First-principles data

An O atom (neighbours Ga at 1.83 Å (which has 4 O), Ga at 1.92 Å (4 O), Zn at 2.12 Å (5 O)) in amorphous InGaZnO4 (defect-free, quenched sample 2, 1 eV broadening, energy scale calibrated to ZnO's measured peak) was studied in LAK with a full core hole on r²SCAN geometries (remark: not checked against measurements; a learned potential made the glass), where its peak cross-section of the O K-edge absorption (1st of 3 peaks) equals 1.13 Mb, its peak cross-section of the O K-edge absorption (2nd of 3 peaks) equals 0.75 Mb and its peak cross-section of the O K-edge absorption (3rd of 3 peaks) equals 0.35 Mb.